Computed values

Zn3(BO3)2 (C2/c)
functional: DFT (r2SCAN)
dimensionless Fröhlich coupling strength for electrons: 2.11
electron polaron stabilization energy: 127 meV
electron polaron effective mass: 0.66 m_0
hole Fröhlich parameter αh: 8.44
averaged LO-phonon energy ELO: 58 meV